DFT results

With DFT (PBEsol), we obtain for Zr5Hf2C3N4 (R3m, no. 160) (at 12 GPa) a volume per atom of 12 Å^3/atom.

Measurements on unstrained SnZnO3 (R3c) find a band gap of 3.4 eV. Calculations on LiNbO3-type SnZnO3 (+3.6% strain applied along the [1-100] axis) with DSH yield a calculated direct gap Eg,dir of 3.864 eV.

Calculations on Hg2SnZn3S6 (P1, no. 1) (-2.4% strain applied along the [100] axis) with hybrid DFT (HSE06) yield a maximum first-shell Sn–neighbour separation r_max of 2.883 Å and a strain averaged over the two transverse directions of 1.017 %.

With DFT (PBEsol), we obtain for Ti5Co6Nb (Cmmm, no. 65) a mean density of states in a window of roughly ±0.4 eV centred on EF of 1.159 states/eV per atom, a near-EF spin polarization of 9.86 % and a largest atomic spin magnetic moment of 0.842 μB.

Calculations on HgCrO2 (R-3m, no. 166) (+−+− spin arrangement) with mBEEF yield a mean density of states in a window of roughly ±0.4 eV centred on EF of 0.582 states/eV per atom, a largest atomic spin magnetic moment of 2.443 μB and a magnetic energy difference ΔE vs. the FM-start calculation of 112.8 meV per Cr atom.

With DFT (r2SCAN), we obtain for Ag3Cu2Pd2 (Cm, no. 8) ((010) in-plane biaxial strain of +1%) a maximum first-shell Cu–neighbour separation r_max of 2.979 Å and a perpendicular strain ε⊥ along the (010) normal of -1.759 %.

Calculations on Cd3BeTeS3 (Amm2, no. 38) (constrained to the BeHg3TeS3 lattice) with DFT (PBEsol) yield a median optical transition energy of 5.125 eV.

With DFT (r2SCAN), we obtain for MgZnMo2O8 (P2) (+2.25% shear strain between [010] and [001]) (remark: doubtful) a harmonic average of the effective mass of holes over crystal directions of 2.396 m0.